{"compound": "monoclinic ScYSi2O7", "space_group": "C2", "method": "r2SCAN", "refractive index for light polarized at θ = 13° from z and φ = 180° from x": 1.754, "nb": 1.803, "refractive index for light polarized at θ = 77° from z and φ = 0° from x": 1.823}
{"compound": "orthorhombic ordered Ga0.2Al0.8P", "space_group": "Imm2", "method": "r2SCAN", "index of refraction for a-polarized light": 2.780, "nb": 2.775, "refractive index nc (E ∥ c)": 2.776}